Computed values

tetragonal ordered Ga0.5Al0.5P in P-4m2 (biaxially strained by -2.4% in the (100) plane, cell otherwise fixed) was studied in LDA, where its CBM effective mass equals 0.32 m0. monoclinic ordered Hf0.25Zr0.25Ti0.5O2 in P2 (+0.5% uniaxial deformation along [010]) was studied in PBEsol, where its CBM effective mass equals 2.11 m0. Within rev-vdW-DF2, TiGe3O8 in C2/m (on the lattice of SnGe3O8) is found to have a CBM effective mass of 1.07 m0. Mg3H4O5 in P-3m1 was studied in PBE+D3(BJ), where its CBM effective mass equals 0.43 m0. tetragonal Ca4PSbO in I4mm (+1.6% biaxial strain parallel to (001)) was studied in PBEsol, where its CBM effective mass equals 0.25 m0. Within PBE, Y3TaO7 in Cmcm (+1% biaxial strain in the (001) plane) (remark: doubtful) is found to have a CBM effective mass of 1.02 m0. monoclinic ordered GeSe0.5Te0.5 in Cm (biaxially strained by +2% in the (010) plane, cell otherwise fixed) was studied in r2SCAN, where its CBM effective mass equals 0.25 m0. Within PBEsol, monoclinic YSc3GaN5 in Cm (fixed YSc3InN5 cell) is found to have a CBM effective mass of 0.30 m0. Within PBEsol, hexagonal Ge3Hf3N8 in P-6 (biaxially strained by -3% in the (0001) plane, cell otherwise fixed) is found to have a CBM effective mass of 0.32 m0. rhombohedral LaScSb2O6 in R3m was studied in PBE (remark: doubtful), where its CBM effective mass equals 0.78 m0. Ruddlesden–Popper Sr3Ti2O7 in I4/mmm (under uniaxial strain of -2.4% in the [110] direction, other dimensions fixed) was studied in LAK, where its CBM effective mass equals 0.67 m0. Within r2SCAN, tetragonal ordered Ba0.5Sr0.5HfO3 in P4/mmm is found to have a CBM effective mass of 0.48 m0. hexagonal BaAlBO3F2 in P-62c (under uniaxial strain of +1.5% in the [0001] direction, other dimensions fixed) was studied in PBEsol, where its CBM effective mass equals 0.45 m0. Within PBE, Ge5Si11 in Pm is found to have a CBM effective mass of 0.27 m0. Within PBE, monoclinic SnMgGe2N4 in Cm (+1.2% biaxial strain parallel to (001)) (remark: doubtful: the k-points may have missed a band edge, or a crossing of bands) is found to have a CBM effective mass of 0.56 m0. orthorhombic La3Si2N3O4 in Immm (+0.75% biaxial strain parallel to (001)) was studied in PBE, where its CBM effective mass equals 0.49 m0. Within PBEsol+D3(BJ), trigonal Ga2Al4PAs5 in P3m1 (remark: doubtful) is found to have a CBM effective mass of 0.11 m0. A sheet of ScGe2SbS5 (+1% biaxial strain in its plane) was studied in PBE, where its CBM effective mass equals 1.33 m0. Within r2SCAN+D3(BJ), monoclinic ordered Mg0.5Zn0.5H2O2 in P2/m is found to have a CBM effective mass of 0.39 m0. tetragonal Ba2TiSnO6 in P4/mmm (biaxially strained by +3% in the (001) plane, cell otherwise fixed) was studied in PBEsol, where its CBM effective mass equals 0.28 m0. Within PBEsol, monoclinic Sc2AlBN4 in Pm (remark: doubtful: the gap is so narrow that the bands may be inverted) is found to have a CBM effective mass of 0.53 m0. monoclinic ordered Ga0.5Al0.5Sb0.75As0.25 in Cm was studied in PBE (remark: doubtful: the gap is so narrow that the bands may be inverted), where its CBM effective mass equals 0.04 m0. monoclinic HfPtS4 in P2/m (-3.6% biaxial strain parallel to (100)) was studied in PBE (remark: doubtful), where its CBM effective mass equals 0.62 m0. Within PBEsol, monoclinic ordered Sn0.5Si0.5O2 in P21 is found to have a CBM effective mass of 0.53 m0. Within LDA, tetragonal ordered Hf0.25Zr0.75S2 in I-42m is found to have a CBM effective mass of 0.19 m0. trigonal Mg2HgSTe2 in P3m1 was studied in PBEsol, where its CBM effective mass equals 0.09 m0. Within LDA, monoclinic YSc2Al3N6 in C2/m (+1% biaxial strain parallel to (001)) is found to have a CBM effective mass of 0.35 m0. orthorhombic ordered GeS0.5Se0.5 in Pmn21 (+2.4% biaxial strain parallel to (010)) was studied in TASK, where its CBM effective mass equals 0.29 m0. rhombohedral ZnBi2SnO6 in R3 was studied in PBE, where its CBM effective mass equals 2.03 m0. trigonal ordered CuIn0.5Ga0.5O2 in P-3m1 was studied in PW91, where its CBM effective mass equals 0.47 m0. Within PBE, tetragonal Cs2SnPbI6 in P4/m is found to have a CBM effective mass of 0.17 m0. Within PBE, InGaAlP3 in Imm2 is found to have a CBM effective mass of 0.13 m0.